{"formula": "Al(CH3)I adsorbed on Mo(111)", "xc": "rev-vdW-DF2", "remark": "some starts fell apart, so it may be short-lived", "shortest interfacial Al–Mo bond, adsorbate Al to surface Mo [Å]": 2.65, "shortest interfacial C–Mo bond, adsorbate C to surface Mo [Å]": 2.29, "shortest interfacial I–Mo bond, adsorbate I to surface Mo [Å]": 2.79, "aluminum–carbon bond length in the adsorbate [Å]": 2.19, "largest C-H bond length inside the adsorbate [Å]": 1.12, "aluminum–iodine bond length in the adsorbate [Å]": 2.84}